Simulation summary

At the the study of a defect (r²SCAN, along one configuration coordinate) level, oxygen-site nitrogen (NO) in Zn$_{2}$Mo$_{3}$O$_{8}$ (P6$_{3}$mc, #186) shows a defect emission linewidth (FWHM) at T = 300 K of 0.52 eV and a defect Huang-Rhys factor S of 11.0.
At the the study of a defect (r²SCAN, along one configuration coordinate) level, As on O's site in Bi2(SeO3)2(SeO4) (C2/c) shows a defect emission linewidth (FWHM) at T = 300 K of 0.58 eV and a defect Huang-Rhys factor S of 21.4.
According to the study of a defect (r²SCAN, along one configuration coordinate), Zn on Ga's site in GaAl3N4 (Pm) has a defect emission linewidth (FWHM) at T = 300 K of 0.42 eV and a defect Huang-Rhys factor S of 5.2.
According to the study of a defect (r²SCAN+rVV10, along one configuration coordinate), P on Te's site in AgMg2InTe4 (I-42m) has a defect emission linewidth (FWHM) at T = 300 K of 0.26 eV and a defect Huang-Rhys factor S of 9.8.
According to the study of a defect (r²SCAN, along one configuration coordinate), phosphorus-site indium (InP) in Cu$_{3}$PSe$_{2}$S$_{2}$ (Pmn2$_{1}$, #31) has a defect emission linewidth (FWHM) at T = 300 K of 0.10 eV.
According to the study of a defect (r²SCAN, along one configuration coordinate), calcium-site potassium (KCa) in CaZnOS (P6$_{3}$mc, #186) has a defect emission linewidth (FWHM) at T = 300 K of 0.47 eV and a defect Huang-Rhys factor S of 18.7.
At the the study of a defect (r²SCAN, along one configuration coordinate) level, nitrogen-site tin (SnN) in β-Si$_{3}$N$_{4}$ (P6$_{3}$/m, #176) shows a defect emission linewidth (FWHM) at T = 300 K of 0.63 eV and a defect Huang-Rhys factor S of 9.8.
At the the study of a defect (r²SCAN, along one configuration coordinate) level, bismuth-site zinc (ZnBi) in Bi$_{2}$Ge$_{3}$O$_{9}$ (P6$_{3}$/m, #176) shows a defect emission linewidth (FWHM) at T = 300 K of 0.78 eV and a defect Huang-Rhys factor S of 30.9.